At the TASK on r2SCAN geometries level, GaP (F-43m) with Cd on 6.25% of the Ga sites (1.5×10²¹ cm⁻³) (periodic array of neutral dopants, at the undoped r2SCAN lattice, no spin-orbit coupling) (remark: the same calculation in HSE06 missed its lab check) shows a plasma effective mass of holes (undoped host, rigid bands, same carrier density) of 0.461 m₀ and a ħω_p (unscreened, undoped host in the RBA, equal hole density) of 2.15 eV. At the TASK on r2SCAN geometries level, tellurium-doped AlAs (F-43m) with a dopant concentration of 6.8×10²⁰ atoms/cm³ (3.12% of the arsenic replaced) (periodically doped with neutral impurities, r2SCAN cell parameters from before doping, excluding SOC) (remark: the same calculation in HSE06 missed its lab check) shows an optical effective mass of the undoped host in the rigid-band approximation at the same electron concentration of 0.388 m₀ and an unscreened ħω_p (undoped host, rigid bands, same electron concentration) of 1.56 eV. At the HSE06 on r2SCAN geometries level, InAlP2 (P-4m2) with 6.25% of the P sites occupied by Se (1.4×10²¹ cm⁻³) (atomically ordered alloy, neutral dopants on a regular lattice, r2SCAN cell of the dopant-free crystal, SOC off) (remark: this method missed its lab check) shows an optical effective mass of the undoped host in the rigid-band approximation at the same electron concentration of 0.438 m₀ and an unscreened ħω_p (undoped host, rigid bands, same electron concentration) of 2.07 eV. According to TASK on r2SCAN geometries, InAlP2 (P-4m2) with Be on 3.12% of the In sites (3.4×10²⁰ cm⁻³) (ordered alloy, periodic array of neutral dopants, at the undoped r2SCAN lattice, no spin-orbit coupling) (remark: the same calculation in HSE06 missed its lab check) has a conductivity effective mass of the undoped host with an equal hole concentration in jellium of 0.581 m₀ and a bare plasma energy of the undoped host with the same number of holes in jellium of 0.898 eV. At the DFT (r2SCAN) level, Si_Ga-substituted α-Ga2O3 (R-3c) at an Si fraction of 1.56% on the Ga site, 6.5×10²⁰ cm⁻³ (periodically doped with neutral impurities, r2SCAN cell parameters from before doping, excluding SOC) (remark: the same calculation in HSE06 missed its lab check) shows an optical effective mass of the undoped host in the rigid-band approximation at the same electron concentration of 0.374 m₀ and an unscreened ħω_p (undoped host, rigid bands, same electron concentration) of 1.55 eV. At the TASK on r2SCAN geometries level, crystalline GaAlAs2 (P-4m2) with 3.4×10²⁰ cm⁻³ of S impurities at 1.56% As-site occupancy (atomically ordered alloy, neutral dopants on a regular lattice, r2SCAN cell of the dopant-free crystal, SOC off) (remark: the same calculation in HSE06 missed its lab check; the sampled k-points may miss some valleys) shows an electron optical effective mass (undoped host, same electron concentration, jellium background) of 0.281 m₀ and an unscreened plasma energy ħω_p of the undoped host at the same electron density in jellium of 1.30 eV. At the DFT (r2SCAN) level, Nb-doped cubic SrTiO3 (Pm-3m) with 12.5% of the Ti sites substituted (2.1×10²¹ cm⁻³) (periodically doped with neutral impurities, r2SCAN cell parameters from before doping, excluding SOC) (remark: the same calculation in HSE06 missed its lab check; forms that distort the whole host were lower) shows an optical effective mass of the undoped host in the rigid-band approximation at the same electron concentration of 0.783 m₀ and an unscreened ħω_p (undoped host, rigid bands, same electron concentration) of 1.92 eV. According to DFT (r2SCAN), magnesium-doped SiGe (F-43m) with a dopant concentration of 7.3×10²⁰ atoms/cm³ (3.12% of the silicon replaced) (atomically ordered alloy, neutral dopants on a regular lattice, r2SCAN cell of the dopant-free crystal, SOC off) (remark: the same calculation in HSE06 missed its lab check) has a plasma effective mass of holes (undoped host, rigid bands, same carrier density) of 0.347 m₀ and a ħω_p (unscreened, undoped host in the RBA, equal hole density) of 2.41 eV.